Calculated properties

We ran r2SCAN on zinc at the tantalum position (ZnTa) in hexagonal AlCTa2 [P63/mmc] and found that its Zn magnetic moment is 0 Bohr magnetons, its relaxation volume is -0.4 Å^3, its nearest Zn–C separation is 2.33 Å and its nearest Zn–Al separation is 2.69 Å. We ran PBEsol on rhenium cluster (n = 6) on a bare RuAl(110) substrate (not reacted with the substrate) (remark: the same calculation in r2SCAN+rVV10 missed its lab check) and found that its energy of the heaped or upright form relative to the flat-lying form is 0.32 eV.